Cu2ZnSiTe4 [No. 7] by HSE06 => calculated energy gap 1.3 eV; vs experiment: Cu2ZnSiTe4 (tetragonal, I-42m): band gap = 1.47 eV